{"compound": "ZnO", "space_group": "P63mc, No. 186", "system": "wurtzite, [2-1-10] tension at a fixed hydrostatic pressure of 4 GPa, other stress components relaxed, stress and strain relative to the hydrostatic state", "method": "r²SCAN", "H(ε = 1%) − H(ε = 0) in tension [meV atom⁻¹]": 0.4, "H(ε = 2.5%) − H(ε = 0) in tension [meV atom⁻¹]": 2.5, "H(ε = 5%) − H(ε = 0) in tension [meV atom⁻¹]": 9.5, "H(ε = 7.5%) − H(ε = 0) in tension [meV atom⁻¹]": 20.6, "H(ε = 10%) − H(ε = 0) in tension [meV atom⁻¹]": 35.3, "H(ε = 12.5%) − H(ε = 0) in tension [meV atom⁻¹]": 52.8}
{"compound": "NiAl", "space_group": "Pm-3m", "system": "under a constant hydrostatic tension of 2 GPa, in tension along [100], other stresses relaxed, stress and strain counted from the hydrostatic state", "method": "r²SCAN", "remark": "past the first instability in r2SCAN", "H(ε = 55%) − H(ε = 0) in tension [meV atom⁻¹]": 663.0, "H(ε = 57.5%) − H(ε = 0) in tension [meV atom⁻¹]": 723.9, "H(ε = 60%) − H(ε = 0) in tension [meV atom⁻¹]": 785.2, "H(ε = 62.5%) − H(ε = 0) in tension [meV atom⁻¹]": 846.4, "H(ε = 65%) − H(ε = 0) in tension [meV atom⁻¹]": 907.1, "H(ε = 67.5%) − H(ε = 0) in tension [meV atom⁻¹]": 966.7}